r2SCAN+rVV10 gives TlGaPaCl6 (P-31c) a Tl-site Vzz of 3.91 ×10²¹ V/m², a thallium electric field gradient (EFG) asymmetry parameter of 0.00, a Ga-site Vzz of 0.74 ×10²¹ V/m², a gallium electric field gradient (EFG) asymmetry parameter of 0.00, a modulus of the gallium nuclear quadrupole coupling e²Qq/h of 3.06 MHz and a max. NQR freq. (Ga) of 1.53 MHz.